crystal, space group, system, theory, remark, σ_true at 11.1% tensile strain [GPa], σ_true at 12.5% tensile strain [GPa], σ_true at 15% tensile strain [GPa]
Ru, No. 194, "ordered alloy with As substituting for 1 of 16 Ru atoms, Ru15As (P-6m2), uncharged cell, stretched in the [0001] direction with all other strains free to relax", DFT (r2SCAN), "run without spin, though a magnetic state lies lower at the highest stress", 33.8, 32.9, 31.4